Q: What does DFT-r2SCAN give for an O vacancy filled by one H in amorphous In-Ga-Zn oxide, In:Ga:Zn atomic ratio 1:1:2 (net charge +1, bond lengths: H-Ga 1.60/1.82 Å, H-Zn 2.24 Å, closest H-O contact: 2.47 Å) (remark: a learned potential made the glass; this method's wavenumbers just missed their lab check)?
A: The highest harmonic wavenumber of H is 1846 cm-1 and the Bader charge of H is -0.48 e.

Task: estimate the DFT-r2SCAN result for an O vacancy holding one H in amorphous In-Ga-Zn oxide (In:Ga:Zn = 3:2:1) (charge +1, with H bonded to In at 1.89 Å, In at 2.15 Å, In at 2.32 Å, In at 2.44 Å, and 2.56 Å from the nearest O) (remark: a learned potential made the glass; this method's wavenumbers just missed their lab check).
Answer: highest harmonic wavenumber of H 1330 cm-1 and Bader charge of H -0.50 e